PBEsol0 gives tetragonal PbTiO₃ (space group P4mm, no. 99) a calculated Eg (direct) of 4.532 eV. MACE-MPA-0 (machine-learned potential) gives HgCaOSe (space group P3m1, no. 156) a min. optical phonon freq. at Γ (imag. as negative) of 54.95 cm⁻¹. PBE gives In4GaAlN6 (space group P3m1) (-1% uniaxial strain along [11-20]) a calculated Eg (direct) of 0.333 eV. PBEsol predicts that GeSiO4 (space group C2221) (+3.6% shear strain between [010] and [100]) has an electron band mass of 0.54 m_0. PBE0 predicts that In₆As₅Sb (space group Pm, no. 6) (shear strain of +3% between the [010] and [100] directions) (remark: doubtful: the step to a band edge, which was taken from another method's bands, may not hold here) has a calculated Eg (direct) of 0.495 eV. PBE predicts that a sheet of GeS (ε_biax = +1% in plane) (remark: doubtful: it relaxed to a cell whose proportions differ from the given one's by over 8%) has a CBM depth below vacuum of 3.3 eV. PBE+U gives GdIr2Si (space group Pnma) a volume per atom of 17 Å³/atom. r²SCAN predicts that a sheet of Ga2Te3 (on the lattice of In2Te3) has a work function φ of 5.6 eV.